{"formula": "CuV2Ge", "sg": "Ama2", "xc": "GGA-PBEsol", "atomic volume [A^3/atom]": 13.1}
{"formula": "BAsH5Br", "sg": "Cmc21", "xc": "rev-vdW-DF2", "atomic volume [A^3/atom]": 14.7}
{"formula": "ZnSrGe2O6", "sg": "R-3", "xc": "PBEsol+D3(BJ)+U", "atomic volume [A^3/atom]": 12.8}
{"formula": "HfBa2GeO6", "sg": "P4/mmm", "case": "+1% [100] uniaxial strain", "xc": "GGA-PBEsol", "atomic volume [A^3/atom]": 13.2}
{"formula": "CuSc5Se6S2", "sg": "R3m", "case": "ε_biax = +1% in the (0001) plane", "xc": "GGA-PBEsol", "atomic volume [A^3/atom]": 22.9}
{"formula": "Al4InAs4Sb", "sg": "I-4m2", "xc": "GFN1-xTB (tight binding)", "atomic volume [A^3/atom]": 23.2}
{"formula": "Al12Rh3Ir", "sg": "Imm2", "xc": "BEEF-vdW", "atomic volume [A^3/atom]": 15.5}
{"formula": "Al6AuCuLa6Si4", "sg": "P-62m", "xc": "r²SCAN", "atomic volume [A^3/atom]": 22.4}